DFT results

crystal & space group & functional & result \\
\hline
BaGeO₄Pb & P2₁2₁2₁, No. 19 & HSE & theoretical smallest direct band-gap energy E_g,dir 4.81 eV; theoretical electronic band gap E_g with SOC included 4.42 eV; theoretical min. direct gap (incl. SOC) 4.44 eV \\
BiCoLa₃ & I4/mcm, No. 140 & r²SCAN+rVV10 & interband ε_2 at 3 eV 16; interband ε_2 at 5 eV 8.3 \\
B₉HgRb₂Se₉ & P1̄, No. 2 & r²SCAN & splitting of the top two valence bands 0.06 eV \\
CrCo2Ru & P4/mmm & r²SCAN & chromium 3d density of states at the Fermi energy per eV per chromium atom 0.56; cobalt 3d density of states at the Fermi energy per eV per cobalt atom 0.77; ruthenium 4d density of states at the Fermi energy per eV per ruthenium atom 0.48 \\
Ba3CaGa3 & P63/mmc & r²SCAN & average partial charge on barium by Bader partitioning 0.98 e; average partial charge on calcium by Bader partitioning 1.11 e; average partial charge on gallium by Bader partitioning -1.35 e \\
Ba₂MoO₆Sr & P2₁/c, No. 14 & HSE & theoretical band-gap energy 3.61 eV \\
Tl2AgRuCl6 & C2/m & r²SCAN+rVV10 & energy above the ground-state hull 18 meV atom⁻¹; E_coh 3.22 eV atom⁻¹; mass per unit volume 5.57 g/cm³; formation energy per atom including spin-orbit coupling -0.934 eV atom⁻¹ \\
BiCuO2 & P63/mmc & r²SCAN shifted to the HSE06 gap+SOC & theoretical blueshift of the absorption onset from the bandgap 1.22 eV; E_onset (direct absorption, α = 10/μm) 3.08 eV; linear absorption coefficient (direct transitions, 589 nm) 0.00 per μm; η_max of an ideal 0.5 μm thick solar cell (direct transitions only) 6.0 % \\
Bi₅Ce₃Mn & P6₃/mcm, No. 193 & r²SCAN+rVV10 & unscreened Drude ħω_p 3.01 eV; minimum Drude plasma frequency over polarization directions 2.12 eV; position of the lowest plasmon resonance 14.49 eV; percentage of solar radiation absorbed by an opaque slab 46 %; light transmittance τ_v of a 10 nm layer 24 %; spectral extent of optical hyperbolicity 0.00 eV \\
Nb₂TaZr & Fm3̄m, No. 225 & r²SCAN & number of electrons in occupied 4d states per Zr atom 3.1; mean energy of the filled zirconium 4d states measured from the Fermi level -1.60 eV; number of electrons in occupied 5d states per Ta atom 3.9; mean energy of the filled tantalum 5d states measured from the Fermi level -1.52 eV; number of electrons in occupied 4d states per Nb atom 4.3; mean energy of the filled niobium 4d states measured from the Fermi level -1.54 eV \\
CaCoF₅ & P2₁/c, No. 14 & HSE & largest absolute integrated magnetization in any Co atomic sphere 3.17 Bohr magnetons; largest absolute integrated magnetization in any F atomic sphere 0.14 Bohr magnetons \\
Ni₃RhY₂ & R3̄m, No. 166 & r²SCAN & unscreened Drude ħω_p 3.73 eV; position of the lowest plasmon resonance 10.58 eV; localised surface plasmon Q factor (−ε_1/ε_2) for 633 nm light 0.06; percentage of solar radiation absorbed by an opaque slab 38 %; light transmittance τ_v of a 10 nm layer 19 %; spectral extent of optical hyperbolicity 0.00 eV \\